Computed values

scalar-relativistic Hartree-Fock gives a free pair of neutral chromium and gallium atoms (lowest-lying state found, measured from the free-atom dissociation limit) (remark: not checked against measurements) an interaction potential at an internuclear distance of 0.25 Å of 7999.1 eV, an interaction potential at an internuclear distance of 0.3 Å of 5188.7 eV, an interaction potential at an internuclear distance of 0.35 Å of 3558.2 eV, an interaction potential at an internuclear distance of 0.4 Å of 2510.1 eV, an interaction potential at an internuclear distance of 0.45 Å of 1730.7 eV and an interaction potential at an internuclear distance of 0.5 Å of 1220.4 eV.
scalar-relativistic CCSD(T) gives an isolated pair of neutral Ge and Hf atoms (lowest electronic state found, relative to the separate atoms) (remark: not checked against measurements; lacks spin-orbit coupling, which matters here) an interaction potential at an internuclear distance of 1.8 Å of 2.957 eV and an interaction potential at an internuclear distance of 2.2 Å of -2.383 eV.
scalar-relativistic CCSD(T) gives a free pair of neutral lanthanum and mercury atoms (lowest-lying state found, measured from the free-atom dissociation limit) (remark: not checked against measurements) an interaction potential at an internuclear distance of 2.8 Å of 0.221 eV and an interaction potential at an internuclear distance of 3 Å of 0.065 eV.
scalar-relativistic r2SCAN gives a free pair of neutral chlorine and lanthanum atoms (lowest-lying state found, measured from the free-atom dissociation limit) (remark: not checked against measurements) an interaction potential at an internuclear distance of 0.6 Å of 942.9 eV, an interaction potential at an internuclear distance of 0.7 Å of 567.2 eV, an interaction potential at an internuclear distance of 0.8 Å of 366.9 eV and an interaction potential at an internuclear distance of 0.9 Å of 245.6 eV.
scalar-relativistic MP2 predicts that an isolated pair of neutral Cl and Mn atoms (lowest electronic state found, relative to the separate atoms) (remark: not checked against measurements) has an interaction potential at an internuclear distance of 0.5 Å of 850.2 eV, an interaction potential at an internuclear distance of 0.6 Å of 496.6 eV, an interaction potential at an internuclear distance of 0.7 Å of 291.4 eV, an interaction potential at an internuclear distance of 0.8 Å of 166.4 eV, an interaction potential at an internuclear distance of 0.9 Å of 98.94 eV and an interaction potential at an internuclear distance of 1 Å of 62.80 eV.
scalar-relativistic LDA gives a free pair of neutral boron and rhenium atoms (lowest-lying state found, measured from the free-atom dissociation limit) (remark: not checked against measurements) an interaction potential at an internuclear distance of 0.2 Å of 5992.7 eV, an interaction potential at an internuclear distance of 0.25 Å of 3646.6 eV, an interaction potential at an internuclear distance of 0.3 Å of 2379.0 eV, an interaction potential at an internuclear distance of 0.35 Å of 1612.2 eV, an interaction potential at an internuclear distance of 0.4 Å of 1119.3 eV and an interaction potential at an internuclear distance of 0.45 Å of 795.4 eV.
scalar-relativistic MP2 predicts that a free pair of neutral iron and gallium atoms (lowest-lying state found, measured from the free-atom dissociation limit) (remark: not checked against measurements; less sure, as one determinant describes the pair poorly) has an interaction potential at an internuclear distance of 1.6 Å of 6.761 eV.
scalar-relativistic MP2 predicts that a free pair of neutral argon and gallium atoms (lowest-lying state found, measured from the free-atom dissociation limit) (remark: not checked against measurements) has an interaction potential at an internuclear distance of 1.4 Å of 19.22 eV, an interaction potential at an internuclear distance of 1.5 Å of 13.20 eV, an interaction potential at an internuclear distance of 1.6 Å of 9.159 eV, an interaction potential at an internuclear distance of 1.8 Å of 4.565 eV, an interaction potential at an internuclear distance of 2 Å of 2.356 eV and an interaction potential at an internuclear distance of 2.2 Å of 1.227 eV.
scalar-relativistic MP2 gives a free pair of neutral zinc and barium atoms (lowest-lying state found, measured from the free-atom dissociation limit) (remark: not checked against measurements) an interaction potential at an internuclear distance of 1.6 Å of 17.72 eV, an interaction potential at an internuclear distance of 1.8 Å of 9.446 eV, an interaction potential at an internuclear distance of 2 Å of 5.453 eV, an interaction potential at an internuclear distance of 2.2 Å of 3.390 eV, an interaction potential at an internuclear distance of 2.4 Å of 2.111 eV and an interaction potential at an internuclear distance of 2.6 Å of 1.340 eV.
scalar-relativistic r2SCAN gives the isolated neutral Cr–Cr diatomic system (lowest-lying state found, measured from the free-atom dissociation limit) (remark: not checked against measurements) an interaction potential at an internuclear distance of 1.1 Å of 25.36 eV, an interaction potential at an internuclear distance of 1.2 Å of 12.62 eV, an interaction potential at an internuclear distance of 1.3 Å of 5.719 eV, an interaction potential at an internuclear distance of 1.4 Å of 2.372 eV, an interaction potential at an internuclear distance of 1.5 Å of 0.841 eV and an interaction potential at an internuclear distance of 1.6 Å of 0.123 eV.
scalar-relativistic r2SCAN gives a free pair of neutral scandium and tungsten atoms (lowest-lying state found, measured from the free-atom dissociation limit) (remark: not checked against measurements) an interaction potential at an internuclear distance of 0.7 Å of 631.6 eV, an interaction potential at an internuclear distance of 0.8 Å of 368.0 eV and an interaction potential at an internuclear distance of 0.9 Å of 219.0 eV.
scalar-relativistic r2SCAN predicts that a free pair of neutral chromium and mercury atoms (lowest-lying state found, measured from the free-atom dissociation limit) (remark: not checked against measurements) has an interaction potential at an internuclear distance of 1.3 Å of 50.86 eV, an interaction potential at an internuclear distance of 1.4 Å of 34.27 eV, an interaction potential at an internuclear distance of 1.5 Å of 23.33 eV, an interaction potential at an internuclear distance of 1.6 Å of 15.85 eV, an interaction potential at an internuclear distance of 1.8 Å of 6.902 eV and an interaction potential at an internuclear distance of 2 Å of 2.755 eV.
scalar-relativistic LDA predicts that a free pair of neutral rhodium and antimony atoms (lowest-lying state found, measured from the free-atom dissociation limit) (remark: not checked against measurements) has an interaction potential at an internuclear distance of 0.8 Å of 628.7 eV, an interaction potential at an internuclear distance of 0.9 Å of 393.8 eV, an interaction potential at an internuclear distance of 1 Å of 252.6 eV, an interaction potential at an internuclear distance of 1.1 Å of 163.2 eV, an interaction potential at an internuclear distance of 1.2 Å of 104.4 eV and an interaction potential at an internuclear distance of 1.3 Å of 65.92 eV.
scalar-relativistic Hartree-Fock predicts that a free pair of neutral gallium and barium atoms (lowest-lying state found, measured from the free-atom dissociation limit) (remark: not checked against measurements) has an interaction potential at an internuclear distance of 1.3 Å of 62.38 eV, an interaction potential at an internuclear distance of 1.4 Å of 43.99 eV, an interaction potential at an internuclear distance of 1.5 Å of 31.26 eV, an interaction potential at an internuclear distance of 1.6 Å of 22.38 eV, an interaction potential at an internuclear distance of 1.8 Å of 11.78 eV and an interaction potential at an internuclear distance of 2 Å of 6.191 eV.
scalar-relativistic MP2 gives a free pair of neutral ruthenium and lanthanum atoms (lowest-lying state found, measured from the free-atom dissociation limit) (remark: not checked against measurements; less sure, as one determinant describes the pair poorly; far from CCSD(T), as second order isn't enough) an interaction potential at an internuclear distance of 1.8 Å of -4.591 eV and an interaction potential at an internuclear distance of 2 Å of -7.386 eV.
scalar-relativistic CCSD(T) gives an isolated pair of neutral Ru and Tl atoms (lowest electronic state found, relative to the separate atoms) (remark: not checked against measurements; lacks spin-orbit coupling, which matters here) an interaction potential at an internuclear distance of 2.2 Å of -0.242 eV.